Calculated properties

beta-silicon nitride, C-O pair (CSi–ON), q = 0, point group Cs by HSE06 at r2SCAN's lattice → average C–N bond length over 3 bonds to the defect C 1.455 Å, average O–Si bond length over 2 bonds to the defect O 1.637 Å